Computed values

* Fe5Co4 (space group I4/mmm): PBEsol elastic constant C13 176.6 GPa, elastic constant C33 303.0 GPa, elastic constant C44 147.1 GPa, highest spin moment of any atom 2.706 Bohr magnetons, VRH Poisson's ratio 0.291, polycrystalline longitudinal sound velocity 6.450 km/s